Simulation summary

rev-vdW-DF2 run on layer of N adatoms on the (0001) surface of Ti5Si3 with mixed Si-Ti termination, 1.44 nm² cell (remark: not checked against measurements; the surface itself rearranges; may be far too high, as forms that rebuild the surface were set aside) finished: E_f per adsorbate at 16.7 nm⁻² (average, referenced to N2(g)) = -1.56 eV
r2SCAN+rVV10//rev-vdW-DF2 run on an adlayer of CH on Al-terminated Ni2Al3(10-11), 1.21 nm² cell (remark: not checked against measurements; lies above a mixture of thinner and denser layers in rev-vdW-DF2) finished: adsorbate formation energy averaged over the layer, 9.1 nm⁻², with chemical potentials set by CH4(g) and H2(g) = 1.14 eV